DFT (r2SCAN) predicts that LiAlTiO4 (space group Imma) has a density of 3.55 g/cm³, an energy relative to competing phases of 39 meV atom⁻¹ and an E_coh per atom of 6.12 eV/atom.
DFT (r2SCAN) gives RuGa3 (space group P42/mnm) a density of 7.34 g/cm³, an energy relative to competing phases of -69 meV atom⁻¹ and an E_coh per atom of 4.10 eV/atom.
r2SCAN+rVV10 predicts that Tb4SnSe3 (space group I4/mmm, no. 139) has a density of 8.09 g/cm³, an energy relative to competing phases of -10 meV atom⁻¹ and a DOS at the Fermi level of 0.32 per eV per atom.
hybrid DFT (HSE06) predicts that Ba3Ta4O12 (space group Im-3m) has a density of 8.39 g/cm³ and an energy relative to competing phases of 46 meV atom⁻¹.
DFT (r2SCAN) gives ZrCuSi (space group Pnma, no. 62) a density of 6.56 g/cm³, an energy relative to competing phases of -33 meV atom⁻¹, an E_coh per atom of 5.46 eV/atom and a DOS at the Fermi level of 0.39 per eV per atom.
DFT (r2SCAN) gives Zr2RhGe2 (space group C2/m) a density of 8.07 g/cm³, an energy relative to competing phases of 33 meV atom⁻¹, an E_coh per atom of 5.84 eV/atom and a DOS at the Fermi level of 0.42 per eV per atom.
DFT (r2SCAN) predicts that Pt2Si3 (space group P63/mmc) has a density of 9.91 g/cm³, an energy relative to competing phases of 17 meV atom⁻¹, an E_coh per atom of 5.61 eV/atom and a DOS at the Fermi level of 0.24 per eV per atom.
DFT (r2SCAN) gives Sc2Pd3Ag3 (space group P63/mmc) a density of 9.10 g/cm³, an energy relative to competing phases of 57 meV atom⁻¹, an E_coh per atom of 4.15 eV/atom and a DOS at the Fermi level of 0.47 per eV per atom.
DFT (r2SCAN) predicts that Ba3FeN3 (space group P63/m) has a density of 5.35 g/cm³ and an energy relative to competing phases of -57 meV atom⁻¹.
r2SCAN+rVV10 gives CdInBr3 (space group Pnma, no. 62) a density of 5.27 g/cm³, an energy relative to competing phases of -1 meV atom⁻¹ and an E_coh per atom of 2.61 eV/atom.
DFT (r2SCAN) gives Fe3Co4Si (space group I4/mmm, no. 139) a density of 7.99 g/cm³, an energy relative to competing phases of 13 meV atom⁻¹, an E_coh per atom of 4.99 eV/atom and a DOS at the Fermi level of 0.22 per eV per atom.
DFT (r2SCAN) gives Y4BeS2 (space group Cmcm, no. 63) a density of 4.32 g/cm³, an energy relative to competing phases of 51 meV atom⁻¹, an E_coh per atom of 5.03 eV/atom and a DOS at the Fermi level of 0.58 per eV per atom.
DFT (r2SCAN) predicts that Er2MnIr3 (space group P63/mmc, no. 194) has a density of 15.38 g/cm³, an energy relative to competing phases of -39 meV atom⁻¹ and a DOS at the Fermi level of 0.64 per eV per atom.
DFT (r2SCAN) predicts that La16RhSi11 (space group P-4, no. 81) has a density of 5.41 g/cm³, an energy relative to competing phases of 21 meV atom⁻¹, an E_coh per atom of 5.02 eV/atom and a DOS at the Fermi level of 0.24 per eV per atom.
r2SCAN+rVV10 gives barium metasilicate (BaSiO3) (space group P4mm, no. 99) a density of 5.72 g/cm³ and an E_coh per atom of 6.06 eV/atom. Experimentally, BaSiO3 (monoclinic) has a density of 4.4 g/cm³.
DFT (r2SCAN) gives iridium trioxide (IrO3) (space group R-3c, no. 167) a density of 9.38 g/cm³, an energy relative to competing phases of 111 meV atom⁻¹ and a DOS at the Fermi level of 0.44 per eV per atom.
r2SCAN+rVV10 gives AlHf4N3 (space group P63/mmc, no. 194) a density of 12.02 g/cm³, an energy relative to competing phases of 22 meV atom⁻¹, an E_coh per atom of 7.22 eV/atom and a DOS at the Fermi level of 0.23 per eV per atom.
DFT (r2SCAN) predicts that Zr5Si2Sb2 (space group Cmce, no. 64) has a density of 6.67 g/cm³, an energy relative to competing phases of -14 meV atom⁻¹, an E_coh per atom of 5.69 eV/atom and a DOS at the Fermi level of 0.48 per eV per atom.
rev-vdW-DF2 predicts that Fe7Co2 (space group P-3m1, no. 164) has a density of 8.31 g/cm³, an energy relative to competing phases of 3 meV atom⁻¹ and a DOS at the Fermi level of 0.48 per eV per atom.
DFT (r2SCAN) gives Ba2PbO3 (space group P-1, no. 2) a density of 6.54 g/cm³, an energy relative to competing phases of 42 meV atom⁻¹ and an E_coh per atom of 4.84 eV/atom.
r2SCAN+rVV10 predicts that NiSbS3 (space group C2/m, no. 12) has a density of 4.60 g/cm³, an energy relative to competing phases of 239 meV atom⁻¹ and an E_coh per atom of 3.55 eV/atom.
DFT (PBEsol) gives Cu2ZrSn (space group P63/mmc, no. 194) a density of 8.50 g/cm³, an energy relative to competing phases of 12 meV atom⁻¹ and a DOS at the Fermi level of 0.23 per eV per atom.
DFT (r2SCAN) gives K2Pd3S4 (space group Fddd, no. 70) a density of 4.13 g/cm³, an energy relative to competing phases of -33 meV atom⁻¹ and an E_coh per atom of 3.71 eV/atom.
DFT (r2SCAN) gives avicennite (thallium(III) oxide) (spin-restricted) a density of 10.15 g/cm³, an E_coh per atom of 3.29 eV/atom and a DOS at the Fermi level of 0.05 per eV per atom. Experiment gives Tl2O3 (Ia-3) a density of 9.65 g/cm³ (288 to 298 K, brown form) and a cohesive energy of 3.12 eV per atom (heats of formation).
DFT (r2SCAN) gives Rb2CuTaSe4 (space group Fddd, no. 70) a density of 4.81 g/cm³, an energy relative to competing phases of -11 meV atom⁻¹ and an E_coh per atom of 4.07 eV/atom.
PBE0 gives Ca7ZnF16 (space group Fm-3m, no. 225) a density of 3.41 g/cm³ and an energy relative to competing phases of 33 meV atom⁻¹.
r2SCAN+U gives clinopyroxene CaCoSi2O6 a density of 3.75 g/cm³ and an energy relative to competing phases of -9 meV atom⁻¹.
r2SCAN+rVV10 predicts that HoCl2F (space group C2/c) has a density of 5.33 g/cm³ and an energy relative to competing phases of -5 meV atom⁻¹.
r2SCANh gives Ti15MoS32 (space group R-3m, no. 166) (spin-restricted) a density of 3.26 g/cm³.
r2SCAN+rVV10 gives SrPt(PO4)2 (space group C2/m, no. 12) a density of 5.24 g/cm³, an energy relative to competing phases of 0 meV atom⁻¹ and an E_coh per atom of 5.41 eV/atom.
r2SCAN+rVV10 gives SrAu2GeSe4 (space group I222) a density of 6.84 g/cm³, an energy relative to competing phases of 33 meV atom⁻¹ and an E_coh per atom of 3.76 eV/atom.
DFT (r2SCAN) predicts that PrZnGeO (space group P4/nmm, no. 129) has a density of 6.44 g/cm³ and a DOS at the Fermi level of 0.355 per eV per atom.